First-principles data

| compound | symmetry | case | theory | remark | result | measured |
|---|---|---|---|---|---|---|
| B₂NAs | C2/m | -3% biaxial strain parallel to (001) | rVV10 | - | a 12.72 Å; b-axis length 2.583 Å; cell length c 5.433 Å; ρ_calc 4.297 g/cm³; avg. NN distance rNN 1.635 Å; shortest bond length from N to its first coordination sphere 1.446 Å | - |
| tantalum niobium oxide (Ta₃NbO₁₀) | Pm | +0.8% biaxial strain parallel to (001) | LDA | - | a 3.881 Å; b-axis length 3.837 Å; cell length c 12.81 Å; ρ_calc 6.926 g/cm³; avg. NN distance rNN 1.887 Å; shortest bond length from Nb to its first coordination sphere 1.796 Å | - |
| Ge2STe | Cm | - | r2SCAN | - | a 7.705 Å; b-axis length 4.002 Å; cell length c 13.31 Å; ρ_calc 5.108 g/cm³; avg. NN distance rNN 2.585 Å; ∠(a, c) of the conventional cell 105.0 ° | - |
| barium strontium titanium oxide (Ba₂SrTi₃O₉) | Amm2 | - | PBEsol | - | a 3.940 Å; b-axis length 5.626 Å; cell length c 16.90 Å; ρ_calc 5.760 g/cm³; avg. NN distance rNN 2.068 Å | - |
| zirconium chromium boride (Zr₂CrB₂) | P4/mbm | +3% biaxial strain parallel to (001) | PBE | not the ground state | a 6.394 Å; cell length c 3.349 Å; ρ_calc 6.212 g/cm³; avg. NN distance rNN 2.274 Å; shortest bond length from Zr to its first coordination sphere 2.539 Å; maximum first-shell bond length around zirconium 2.874 Å | - |
| rock-salt hafnium nitride | Fm3̄m | +3.6% biaxial strain parallel to (111) | PBEsol | - | a 4.572 Å; ρ_calc 13.42 g/cm³; avg. NN distance rNN 2.286 Å; shortest bond length from N to its first coordination sphere 2.286 Å; maximum first-shell bond length around nitrogen 2.286 Å; strain component in the direction normal to (111) -3.045 % | unstrained HfN (Fm-3m): density = 14 g/cm³ (theoretical density); unstrained HfN (cubic, Fm-3m): a = 4.51 Å (combustion-synthesized powder) |
| indium gallium selenide (In₃GaSe₄) | Pm | ε_[100] = -2.4%, uniaxial | PBE+D3(BJ) | - | a 6.717 Å; b-axis length 3.993 Å; cell length c 16.56 Å; ρ_calc 5.458 g/cm³; avg. NN distance rNN 2.580 Å; shortest bond length from Se to its first coordination sphere 2.470 Å | - |
| BaSrFeBiO6 | F-43m | at 8 GPa | PBEsol | not the ground state | a 8.032 Å; ρ_calc 7.509 g/cm³; avg. NN distance rNN 2.077 Å; shortest bond length from Sr to its first coordination sphere 2.844 Å; maximum first-shell bond length around strontium 2.844 Å; volume change -5.303 % | - |